DFT results

## Rh (Fm-3m), free-standing 0.95 nm thick (100) film, 5 atomic layers
RPBE on rescaled r2SCAN geometries results
remark: not checked against measurements
energy per atom relative to the bulk crystal at 0 K: 0.393 eV/atom
excess energy per unit nominal surface area at 0 K: 2.12 J m⁻²

## titanium disilicide (TiSi$_2$) (Fddd, no. 70), freestanding 0.85-nm-thick (001)-oriented thin film, with a the shortest axis and c the longest, 4 atomic layers
RPBE on rescaled r2SCAN geometries results
remark: not checked against measurements
energy per atom relative to the bulk crystal at 0 K: 0.369 eV/atom
excess energy per unit nominal surface area at 0 K: 1.77 J m⁻²

## titanium mononitride (TiN) (Fm$\bar{3}$m, no. 225), freestanding 2.96-nm-thick (100)-oriented thin film, 14 atomic layers
RPBE on rescaled r2SCAN geometries results
remark: not checked against measurements
energy per atom relative to the bulk crystal at 0 K: 0.041 eV/atom
excess energy per unit nominal surface area at 0 K: 1.01 J m⁻²

## osmium (Os) (P6$_3$/mmc, no. 194), freestanding [10$\bar{1}$0]-oriented nanowire, 0.87 nm in diameter,, 20 atoms per repeat
RPBE on rescaled r2SCAN geometries results
remark: not checked against measurements
energy per atom relative to the bulk crystal at 0 K: 1.460 eV/atom
excess energy per unit nominal surface area at 0 K: 3.55 J m⁻²

## cobalt metal (Co) (Fm$\bar{3}$m, no. 225), freestanding 1.2-nm-thick (111)-oriented thin film, 6 atomic layers
r2SCAN on rescaled PBEsol geometries results
remark: not checked against measurements
energy per atom relative to the bulk crystal at 0 K: 0.266 eV/atom
excess energy per unit nominal surface area at 0 K: 2.40 J m⁻²

## RhAl (Pm-3m), free-standing 0.44 nm diameter [111] nanowire, 6 atoms per repeat, as Al3Rh3
PBEsol on rescaled r2SCAN geometries results
remark: not checked against measurements
energy per atom relative to the bulk crystal at 0 K: 1.941 eV/atom
excess energy per unit nominal surface area at 0 K: 2.61 J m⁻²

## elemental silver (Ag) (Fm$\bar{3}$m, no. 225), freestanding 0.41-nm-thick (100)-oriented thin film, 2 atomic layers
r2SCAN meta-GGA results
remark: not checked against measurements
energy per atom relative to the bulk crystal at 0 K: 0.544 eV/atom
excess energy per unit nominal surface area at 0 K: 1.03 J m⁻²

## NiAl (Pm-3m), free-standing 0.61 nm diameter [110] nanowire, 10 atoms per repeat, as Al5Ni5
PBEsol on rescaled r2SCAN geometries results
remark: not checked against measurements
energy per atom relative to the bulk crystal at 0 K: 1.212 eV/atom
excess energy per unit nominal surface area at 0 K: 2.51 J m⁻²

## iridium (Ir) (Fm$\bar{3}$m, no. 225), freestanding 1.33-nm-thick (111)-oriented thin film, 6 atomic layers
r2SCAN meta-GGA results
remark: not checked against measurements
energy per atom relative to the bulk crystal at 0 K: 0.336 eV/atom
excess energy per unit nominal surface area at 0 K: 2.51 J m⁻²